Calculated properties

Q: What does optB88-vdW give for Ta5TiIn2 (I4/mmm) (remark: doubtful: it includes the strain energy of another functional's geometry)?
A: The Ti3In–Ta3In mixing energy (P4/mmm endmembers as reference) is 51.83 meV per atom.